Computed values

O vacancy near the interface of an amorphous Al$_{2}$O$_{3}$ layer on a WSe$_{2}$ monolayer, within a-Al$_{2}$O$_{3}$, 3.8 Å beyond interface 2, first shell of 3 Al by TASK (remark: one site in one model; shallow levels aren't counted; a lower structure may be missing) → stable charge across the gap of monolayer WSe2 2 e